Crystal	Space group	Theory	Result
GaZrSbO6	No. 102	r²SCAN	rms displacement at 298 K (Ga, c) 0.055 Å; rms displacement at 298 K (Ga, perpendicular to c) 0.067 Å; rms displacement at 298 K (Zr, c) 0.054 Å; rms displacement at 298 K (Zr, perpendicular to c) 0.069 Å; rms displacement at 298 K (Sb, c) 0.048 Å; rms displacement at 298 K (Sb, perpendicular to c) 0.055 Å
monoclinic AlNbO4	No. 12	r²SCAN	isochoric specific heat at 298 K 0.567 J/(g K)